## gas-phase reaction Ru(iPr-amd)2(CO)2 → Ru(iPr-amd)(CO)2 + iPr-amd, iPr-amd: N,N'-diisopropylacetamidinato
PBE0-D3(BJ) results
remark: not checked against measurements
ΔH_diss(298 K) of the bond: 302.6 kJ mol⁻¹
ΔS of reaction at T = 298 K and p = 1 bar: 260 J/(mol K)

## the gas-phase reaction BMe2Ph → BMe2 + Ph
CCSD(T)//PBE0-D3(BJ) results
remark: not checked against measurements
ΔH_diss(298 K) of the bond: 486.0 kJ mol⁻¹

## gas-phase reaction SnCl3I → SnCl2I + Cl
PBE0-D3(BJ) results
ΔH_diss(298 K) of the bond: 334.2 kJ mol⁻¹
ΔS of reaction at T = 298 K and p = 1 bar: 148 J/(mol K)

## gas-phase reaction SbF2 → SbF + F
r2SCAN-D4//PBE0-D3(BJ) results
ΔH_diss(298 K) of the bond: 444.2 kJ mol⁻¹

## gas-phase reaction Bi(iBu)3 → Bi(iBu)2 + iBu
PBE0-D3(BJ) results
remark: not checked against measurements
ΔH_diss(298 K) of the bond: 199.1 kJ mol⁻¹
ΔS of reaction at T = 298 K and p = 1 bar: 203 J/(mol K)

## gas-phase reaction AuMe(vtms) → AuMe + SiMe3(vinyl), vtms: vinyltrimethylsilane
ωB97M-V//PBE0-D3(BJ) results
remark: this method missed its lab check
ΔH_diss(298 K) of the bond: 128.5 kJ mol⁻¹
Gibbs free energy of reaction at 298 K and 1 bar: 83 kJ mol⁻¹
Gibbs free energy of reaction at 500 K and 1 bar: 50 kJ mol⁻¹
Gibbs free energy of reaction at 700 K and 1 bar: 18 kJ mol⁻¹

## gas-phase reaction ZnEt2(CO) → ZnEt2 + CO
ωB97M-V//PBE0-D3(BJ) results
remark: not checked against measurements; a ligand is only loosely held
ΔH_diss(298 K) of the bond: 6.2 kJ mol⁻¹
Gibbs free energy of reaction at 298 K and 1 bar: -25 kJ mol⁻¹
Gibbs free energy of reaction at 500 K and 1 bar: -49 kJ mol⁻¹
Gibbs free energy of reaction at 700 K and 1 bar: -74 kJ mol⁻¹

## gas-phase reaction SI → S + I
ωB97M-V//PBE0-D3(BJ) results
remark: not checked against measurements; spin-orbit coupling is treated only roughly
ΔH_diss(298 K) of the bond: 210.6 kJ mol⁻¹
Gibbs free energy of reaction at 298 K and 1 bar: 182 kJ mol⁻¹
Gibbs free energy of reaction at 500 K and 1 bar: 162 kJ mol⁻¹
Gibbs free energy of reaction at 700 K and 1 bar: 141 kJ mol⁻¹

## gas-phase reaction PCl → P + Cl
ωB97M(2)//PBE0-D3(BJ) results
ΔH_diss(298 K) of the bond: 317.0 kJ mol⁻¹

## gas-phase reaction TeMe(SMe) → TeMe + SMe
ωB97M(2)//PBE0-D3(BJ) results
remark: not checked against measurements; spin-orbit coupling is treated only roughly
ΔH_diss(298 K) of the bond: 211.5 kJ mol⁻¹

## gas-phase reaction RhCp(CO)(OH2) → RhCp(OH2) + CO
PBE0-D3(BJ) results
remark: not checked against measurements
ΔH_diss(298 K) of the bond: 216.3 kJ mol⁻¹
ΔS of reaction at T = 298 K and p = 1 bar: 177 J/(mol K)

## gas-phase reaction PdMe2(PMe3)2 → PdMe2(PMe3) + PMe3
r2SCAN-D4//PBE0-D3(BJ) results
remark: not checked against measurements
ΔH_diss(298 K) of the bond: 144.9 kJ mol⁻¹

## the gas-phase reaction Zn(dmap)2 → Zn(dmap) + dmap, dmap: 1-dimethylamino-2-propoxo
CCSD(T)//PBE0-D3(BJ) results
remark: not checked against measurements
ΔH_diss(298 K) of the bond: 448.6 kJ mol⁻¹

## gas-phase reaction Co(tfac)2 → Co(tfac) + tfac, tfac: trifluoroacetylacetonato
r2SCAN-D4//PBE0-D3(BJ) results
remark: not checked against measurements
ΔH_diss(298 K) of the bond: 436.7 kJ mol⁻¹

## gas-phase reaction WCl5(NH2Me) → WCl5 + MeNH2
r2SCAN-D4//PBE0-D3(BJ) results
remark: this method missed its lab check; spin-orbit coupling is treated only roughly
ΔH_diss(298 K) of the bond: 126.1 kJ mol⁻¹

## gas-phase reaction Hf(NMe2)4(AsH3) → Hf(NMe2)4 + AsH3
ωB97M-V//PBE0-D3(BJ) results
remark: not checked against measurements; a ligand is only loosely held
ΔH_diss(298 K) of the bond: 14.8 kJ mol⁻¹
Gibbs free energy of reaction at 298 K and 1 bar: -25 kJ mol⁻¹
Gibbs free energy of reaction at 500 K and 1 bar: -54 kJ mol⁻¹
Gibbs free energy of reaction at 700 K and 1 bar: -83 kJ mol⁻¹

## gas-phase reaction AlMe2Cl(OH2) → AlMe2Cl + H2O
PBE0-D3(BJ) results
remark: this method missed its lab check
ΔH_diss(298 K) of the bond: 80.2 kJ mol⁻¹
ΔS of reaction at T = 298 K and p = 1 bar: 136 J/(mol K)

## gas-phase reaction Zr(SiH3)4 → Zr(SiH3)3 + SiH3
r2SCAN-D4//PBE0-D3(BJ) results
remark: not checked against measurements
ΔH_diss(298 K) of the bond: 214.4 kJ mol⁻¹

## gas-phase reaction GaMe3(OMe2) → GaMe3 + Me2O
r2SCAN-D4//PBE0-D3(BJ) results
remark: this method missed its lab check
ΔH_diss(298 K) of the bond: 52.3 kJ mol⁻¹

## the gas-phase reaction Mg(SiH3)Cl → MgCl + SiH3
PBE0-D3(BJ) results
remark: not checked against measurements
ΔH_diss(298 K) of the bond: 238.9 kJ mol⁻¹
ΔS of reaction at T = 298 K and p = 1 bar: 143 J/(mol K)

## the gas-phase reaction GeCl3(SMe) → GeCl3 + SMe
r2SCAN-D4//PBE0-D3(BJ) results
remark: not checked against measurements
ΔH_diss(298 K) of the bond: 278.7 kJ mol⁻¹

## gas-phase reaction SnCl3(NEtMe) → SnCl2(NEtMe) + Cl
r2SCAN-D4//PBE0-D3(BJ) results
ΔH_diss(298 K) of the bond: 309.9 kJ mol⁻¹

## gas-phase reaction VBr3 → VBr2 + Br
ωB97M-V//PBE0-D3(BJ) results
remark: the program warned about an electronic state
ΔH_diss(298 K) of the bond: 255.2 kJ mol⁻¹
Gibbs free energy of reaction at 298 K and 1 bar: 220 kJ mol⁻¹
Gibbs free energy of reaction at 500 K and 1 bar: 196 kJ mol⁻¹
Gibbs free energy of reaction at 700 K and 1 bar: 172 kJ mol⁻¹

## gas-phase reaction GaMe3(NMe3) → GaMe3 + NMe3
r2SCAN-D4//PBE0-D3(BJ) results
remark: this method missed its lab check
ΔH_diss(298 K) of the bond: 85.5 kJ mol⁻¹

## gas-phase reaction GeMe2(OH)2 → GeMe2(OH) + OH
ωB97M-V//PBE0-D3(BJ) results
remark: not checked against measurements
ΔH_diss(298 K) of the bond: 447.5 kJ mol⁻¹
Gibbs free energy of reaction at 298 K and 1 bar: 399 kJ mol⁻¹
Gibbs free energy of reaction at 500 K and 1 bar: 365 kJ mol⁻¹
Gibbs free energy of reaction at 700 K and 1 bar: 332 kJ mol⁻¹

## gas-phase reaction MnCp(CO)2(PMe3) → MnCp(CO)(PMe3) + CO
PBE0-D3(BJ) results
remark: this method missed its lab check
ΔH_diss(298 K) of the bond: 199.8 kJ mol⁻¹
ΔS of reaction at T = 298 K and p = 1 bar: 192 J/(mol K)

## the gas-phase reaction Sn(NMe2)3 → Sn(NMe2)2 + NMe2
CCSD(T)//PBE0-D3(BJ) results
remark: not checked against measurements
ΔH_diss(298 K) of the bond: 78.2 kJ mol⁻¹

## gas-phase reaction BiH → Bi + H
r2SCAN-D4//PBE0-D3(BJ) results
remark: not checked against measurements; spin-orbit coupling is treated only roughly
ΔH_diss(298 K) of the bond: 210.9 kJ mol⁻¹

## gas-phase reaction Zn(OEt)2 → Zn(OEt) + OEt
ωB97M(2)//PBE0-D3(BJ) results
remark: not checked against measurements
ΔH_diss(298 K) of the bond: 353.5 kJ mol⁻¹

## gas-phase reaction InMeF2 → InF2 + Me
r2SCAN-D4//PBE0-D3(BJ) results
remark: not checked against measurements
ΔH_diss(298 K) of the bond: 240.8 kJ mol⁻¹

## the gas-phase reaction Mg(vinyl)2 → Mg(vinyl) + vinyl
PBE0-D3(BJ) results
remark: not checked against measurements
ΔH_diss(298 K) of the bond: 280.5 kJ mol⁻¹
ΔS of reaction at T = 298 K and p = 1 bar: 152 J/(mol K)

## gas-phase reaction Ir(iPr-amd)(C2H4)2 → Ir(C2H4)2 + iPr-amd, iPr-amd: N,N'-diisopropylacetamidinato
ωB97M(2)//PBE0-D3(BJ) results
remark: not checked against measurements; far from the other functionals
ΔH_diss(298 K) of the bond: 367.3 kJ mol⁻¹